{"compound": "SiH3OC(CH3)(CHC(CH3)(O)) surface species on Ir(211)", "method": "detailed balance with unit sticking on r2SCAN+rVV10//rev-vdW-DF2", "remark": "the same calculation in rev-vdW-DF2 missed its lab check on binding energies; a lower, chelated state may have been missed; some starts fell apart, so it may be short-lived", "common logarithm of the desorption rate coefficient k_des in s⁻¹ at 200 °C": -15.9, "common logarithm of the desorption rate coefficient k_des in s⁻¹ at 300 °C": -9.8, "common logarithm of the desorption rate coefficient k_des in s⁻¹ at 400 °C": -5.6}
{"compound": "(Mg, Ti)-codoped w-GaN with Mg on 8.33% and Ti on 8.33% of cation sites", "system": "single-domain (0001) epitaxial film, +2% biaxial strain, alloy modeled by one Ga40Mg4Ti4N48 SQS", "method": "DFT-LDA", "remark": "not checked against measurements", "C11 [GPa]": 303, "C12 [GPa]": 112, "C13 [GPa]": 100, "C33 [GPa]": 300, "C44 [GPa]": 90}
{"compound": "fluorine incorporated in place of oxygen in a low-density amorphous InGaZnO4 network (mass density 5.53 g/cm³)", "system": "on O site, pre-defect bond distances to Ga/Zn/In = 1.81/1.92/2.13 Å", "method": "HSE06 (relaxed in HSE06)", "remark": "a learned potential made the glass; not checked against measurements; one site in one model", "charge-state transition level (+/-) under the CBM [eV]": -0.26}
{"compound": "gaseous NiS⁻", "system": "doublet, anion of: nickel monosulfide", "method": "ωB97X-D3(BJ)", "remark": "a ground state's spin is unsure", "distance between the nickel and sulfur atoms [angstrom]": 2.047}
{"compound": "InP", "system": "Si-on-In substitution, charge state +1", "method": "HSE06 hybrid DFT", "isotropic on-site force constant of Si [eV/Å²]": 12.7}
{"compound": "monoclinic HfO2, space group P21/c", "system": "pinned to the (111) surface mesh of the polar phase at -1% biaxial strain, own lowest-energy film orientation", "method": "r2SCAN+rVV10", "remark": "the monoclinic phase is strongly distorted", "unit-cell volume per cation site [Å^3]": 34.54, "(σxx + σyy)/2 with z along the plane normal, tensile positive [GPa]": -0.4}
{"compound": "an O vacancy near the interface of amorphous HfO2 on amorphous In3GaZn2O8", "system": "2.9 Å into the amorphous In3GaZn2O8 from interface 1, total charge 0, reaction: the O vacancy + H2 → 2 H on its cations", "method": "HSE06 + transition-state theory with a kT/h prefactor", "remark": "one path at one site in one model; not checked against measurements", "log10 k_−1 (k_−1 in s⁻¹, reverse step, ZPE-corrected) at 125 °C": -1.8, "log10 k_−1 (k_−1 in s⁻¹, reverse step, ZPE-corrected) at 400 °C": 4.4}
{"compound": "W self-diffusion along the Σ19 (116)[1-10] symmetric tilt grain boundary in bcc W", "method": "DFT (PBEsol)", "remark": "the same calculation in r2SCAN missed its lab check; may depend on the cell's width", "W SIA migration energy along [33-1] [eV]": 2.93}
{"compound": "(10-14) facet of MgCl2", "system": "reaction Mg* + 2 Cl* + 2 N2H4(g) → Mg vacancy + MgCl2(N2H4)2(g) at a top Mg atom (originally bonded to 5 Cl), cell area 1.56 nm²", "method": "RPBE//r2SCAN+rVV10", "remark": "not checked against measurements", "overall reaction energy, normalised to the number of atoms removed [eV]": 0.02}
{"compound": "B2 RuAl", "space_group": "Pm-3m", "system": "Ag on Al's site", "method": "RPBE", "remark": "not checked against measurements", "relaxation volume [Å^3]": 4.8, "strain derivative of the formation energy under tensile biaxial strain in the (001) plane [meV/%]": -62, "dE_f/dε (uniaxial stress ∥ [100], tensile ε > 0) [meV/%]": -21}
{"compound": "B-Ta2O5", "space_group": "C2/c", "system": "F-on-O substitution, site 8f, 2 × Ta, mean distance 1.92 Å, growth optimized for incorporation, Δμ(F) = -4.48 eV, Δμ(O) = -4.29 eV vs. elemental references", "method": "r2SCAN with HSE06 band edges", "remark": "not checked against measurements", "ΔEf(q = +1) with the Fermi energy at the VBM [eV]": -3.71, "defect formation energy E^f for a mid-gap Fermi level [eV]": -1.34}
{"compound": "the gas-phase dissociative ionization e⁻ + CF2BrI → CF2Br + I⁺ + 2 e⁻", "method": "CCSD(T)//ωB97X-D3(BJ)", "minimum energy thermochemically required for the reaction at 0 K [eV]": 12.29}
{"compound": "freestanding ZrO2 membrane with (101) faces and 8 cation layers, derived from the polar oIII polymorph (Pca2_1)", "system": "polar c direction, ε∥ = -3% (biaxial), each 35 Å² cell carrying 1 extra OH⁻ on its positive surface and 1 extra H⁺ on its negative surface", "method": "LDA on r2SCAN+rVV10 geometries", "remark": "not checked against measurements", "surface energy γ (mean of both faces, relative to the equally strained crystal and free H2O at 0 K) [J m⁻²]": 1.19, "energy relative to the bulk monoclinic (P21/c) phase without strain and free H2O at 0 K [meV per cation]": 394.0, "excess energy of the equally strained parent bulk over the zero-strain bulk monoclinic polymorph (P21/c) [meV per cation]": 69.0}
{"compound": "single gas-phase pair of neutral K and Sr atoms", "system": "pair energy minus the sum of the isolated-atom energies, lowest state found", "method": "scalar-relativistic LDA", "remark": "not checked against measurements", "E_int at R = 0.25 Å [eV]": 7864.4, "E_int at R = 0.3 Å [eV]": 5152.0, "E_int at R = 0.35 Å [eV]": 3583.3, "E_int at R = 0.4 Å [eV]": 2551.0, "E_int at R = 0.45 Å [eV]": 1807.7, "E_int at R = 0.5 Å [eV]": 1317.7}
{"compound": "joint attack of HF and H3O⁺ in water that cleaves the Si–O bond of Si(OH)3-OGe(OH)3 (a molecular model of SiGe oxide)", "system": "associative route in 1 M pre-associated etchant with 3 extra explicit solvent waters, an alternative to the lowest-lying route located", "method": "ωB97M-V/C-PCM//B3LYP-D4", "remark": "this method missed its lab check", "overall free-energy barrier ΔG‡ (25 °C, largest climb from the reactants or any earlier minimum) [kJ mol⁻¹]": 77.7}
{"compound": "gas-phase dissociation BMe2F → BMe2 + F", "method": "r2SCAN-D4//ωB97X-D3(BJ)", "remark": "not checked against measurements", "bond strength (BDE, 0 K) [eV]": 7.12}